First-principles data

formula & space group & system & method & remark & result \\
\hline
hcp Ag & P6_3/mmc & Mn_Ag defect, 1 in 36 & GAM & doubtful & M_tot per cell 4.659 μB \\
BiInO3 & Pna21 & (100) surface, 11.9 Å film & HSE06 hybrid DFT & - & E_vac − E_CBM 3.09 eV \\